Formula & Theory & Remark & Result \\
\hline
the reaction MoI* → Mo* + I* on Mo(321) & rev-vdW-DF2 & - & Mo-I distance in the transition state (breaking bond) 4.21 Å; magnitude of the transition state's imaginary frequency (rigid slab) 24 cm-1; net Bader charge on the adsorbate in the transition state -0.55 e; zero-point correction to the forward barrier -0.01 eV \\
surface reaction MoI4_ads + H_ads → MoI3_ads + HI_ads on Si-terminated tetragonal MoSi2(112) & rev-vdW-DF2 & close to its periodic image, so may depend on the cell's size; further bonds break past the saddle & Mo-I distance in the transition state (breaking bond) 4.69 Å; I-H distance in the transition state (forming bond) 1.80 Å; magnitude of the transition state's imaginary frequency (rigid slab) 95 cm-1; net Bader charge on the adsorbate in the transition state -0.58 e; zero-point correction to the forward barrier -0.10 eV \\
*MoI4 + *SiCl3 → *MoI3 + *SiCl3I on Si-terminated Mo3Si(110) & rev-vdW-DF2 & - & Mo-I distance in the transition state (breaking bond) 3.34 Å; I-Si distance in the transition state (forming bond) 4.04 Å; magnitude of the transition state's imaginary frequency (rigid slab) 29 cm-1; net Bader charge on the adsorbate in the transition state -1.26 e; zero-point correction to the forward barrier -0.01 eV \\